DFT results

r2SCAN shifted to the HSE06 gap predicts that CuNbO3 [Pnma] has a refractive index for 589 nm light polarised parallel to the a-axis of 2.91, a RI at 589 nm (along b) of 3.64 and a refractive index n in the crystallographic c direction at λ = 589 nm of 3.44.
DFT (r2SCAN) gives Th<sub>6</sub>C<sub>3</sub>N<sub>2</sub>H [C2/m] a per-atom electron population of the occupied N(2p) states of 3.9, a centre of gravity of the occupied N 2p states with respect to the Fermi energy of -3.40 eV, a per-atom electron population of the occupied H(1s) states of 1.2 and a centre of gravity of the occupied H 1s states with respect to the Fermi energy of -5.30 eV.
r2SCAN+rVV10 gives BiSn<sub>2</sub>Sb [R-3m] a shear modulus of 27.6 GPa, an elastic modulus of 71.5 GPa, a Poisson's ratio ν of 0.29, a density ρ of 7.96 g/cc, a hydrostatic bulk modulus of 57.6 GPa and an A^U of 2.5.
hybrid DFT (HSE06) predicts that GaBaPO [P3m1] has a calculated min. direct gap of 2.45 eV and a calculated fundamental gap including spin–orbit effects of 2.38 eV.